* TiNbCN (R3m): PW91 enthalpy of formation -1.26 eV per atom
* GeNiRu3Si3 (Pm): revTPSS theoretical band gap 0.00 eV
* MnPt2Ni9 (P-3m1): GGA-PBE net spin moment 0.75 μB/atom
* Ge4SSe2Te (Pm): rev-vdW-DF2 theoretical band gap 0.65 eV
* BaMn2O6Sr (P-6m2): r²SCAN (remark: not the ground state; doubtful) harmonic mean of the directional hole effective masses 3.117 m_0
* Ti4FeS8 (C2/m): GFN1-xTB (tight binding) (remark: doubtful: it relaxed to a cell whose proportions differ from the given one's by over 8%) density of electronic states g(E) within roughly 0.4 eV on either side of the Fermi level 1.879 states/eV per atom
* CoPdPt2Si8 (R-3m): MACE-MPA-0 (machine-learned potential) lowest optical phonon frequency at Γ (imaginary shown as negative) -35.32 cm^-1
* MoSSe (P6_3mc): TPSS harmonic mean of the directional hole effective masses 0.770 m_0
* AuNaO2 (P-3m1): MACE-MPA-0 (machine-learned potential) enthalpy of formation -0.54 eV per atom
* BiCs3 (P6_3/mmc): GGA-PBEsol (remark: doubtful) density of electronic states g(E) within roughly 0.2 eV on either side of the Fermi level 0.216 states/eV per atom
* ordered Ga0.5Al0.5P (R3m): PET-OMAD-S (machine-learned potential) average volume per atom 20.5 Å³ per atom
* Al2O6SrZr (P4/mmm): rigid-ion Morse (force field) Voigt–Reuss–Hill shear modulus 86.72 GPa, Young's modulus (Voigt–Reuss–Hill average) 228.2 GPa, elastic constant C11 263.5 GPa, elastic constant C12 212.3 GPa, elastic constant C13 142.0 GPa, elastic constant C33 336.2 GPa